| formula | case | method | remark | core-level F 1s binding-energy shift (relative to F bonded to Xe in gaseous XeF2) [eV] |
|---|---|---|---|---|
| (001)-oriented monoclinic HfO2 after surface hydroxylation (7.6 × 10¹⁴ OH/cm² in bridging sites) | F atom (bonded to Hf of the surface; accepting an H bond from O) of reacted XeF2 (split into Xe (with no bond to the surface) and 2 × F (on Hf)), at a coverage of 0.95/nm² | PBEsol ΔSCF on r2SCAN+rVV10 geometries | not checked against measurements; other products may be lower | -2.98 |